CaW$_2$O$_7$ (P312) was studied in HSE06, where its cell volume per atom equals 23.3 Å3/atom. Ba$_3$Sn$_2$O$_5$(OH)$_4$ (C2/m) was studied in r²SCAN, where its net spin moment equals 0.00 μB per atom. BaZnS$_2$ (Pnma) was studied in HSE06, where its theoretical electronic band gap equals 2.87 eV. Within r2SCAN+rVV10, BaCaCl4 (P2/c) is found to have a cell volume per atom of 29.8 Å3/atom. Al$_2$Si$_3$O$_8$(OH)$_2$·H$_2$O (P1) was studied in r2SCAN+D4, where its cell volume per atom equals 10.0 Å3/atom. Within r²SCAN, a (210)-oriented surface of YCo (Pm$\bar{3}$m) is found to have an E$_{surf}$ of 1.58 J m⁻². NaTl$_3$ (Pm$\bar{3}$m) was studied in r²SCAN, where its net spin moment equals 0.00 μB per atom. BaCu$_2$ZnSe$_3$ (P4$_2$/mmc) was studied in r2SCAN+rVV10, where its net spin moment equals 0.00 μB per atom. Within PBEsol+DMFT at 600 K with a fixed double counting, NbFe$_4$Si$_2$ (P4$_2$/mnm) (double counting: fixed, kelvin: 600) is found to have a spectral weight on magnetic ions normalised to the total at the poorer edge of the DMFT energy gap, assigned 0 if there is no gap or a broad band sets it of 0.0 %. TlTaF$_6$ (Fm$\bar{3}$m) was studied in r²SCAN, where its heat of formation equals -3.18 eV/atom. Within r2SCAN+rVV10, Cs$_2$AuSbCl$_6$ (Fm$\bar{3}$m) is found to have a cell volume per atom of 29.8 Å3/atom. Within r²SCAN, NbO-type MoN is found to have a ρ$_{calc}$ of 7.98 g/cm^3, a cohesive energy E$_c$ of 5.65 eV/atom and a total density of states (TDOS) at E$_F$ of 0.384 per eV per atom. Experiment gives MoN (hexagonal) a density of 9.18 g/cm³ (theoretical (full) density).